underdense amorphous InGaZnO₄ of density 5.53 g/cm³, Ga atom (bonded to 5 O; 3.93 Å from the defect) at an O vacancy (charge +2; the missing O was bonded to 2 In and 1 Ga; nearest metals In at 2.4 Å, In at 2.5 Å, Ga at 2.9 Å, Ga at 3.0 Å and Zn at 3.1 Å) by r²SCAN (remark: not checked against measurements; a learned potential made the glass; without the cell's charged background, about 0.2 eV higher per unit of positive charge; with the core hole its sign may differ) → initial-state Ga 1s binding-energy shift (relative to its element's mean in the defect-free film) -0.15 eV, initial-state Ga 1s binding-energy shift (relative to the same atom without the defect) 0.05 eV